First-principles data

| formula | symmetry | system | theory | average volume per atom [Å3/atom] |
|---|---|---|---|---|
| WCoSi | Amm2 | -0.8% uniaxial strain along [010] | PET-OMAD-S (machine-learned potential) | 12.0 |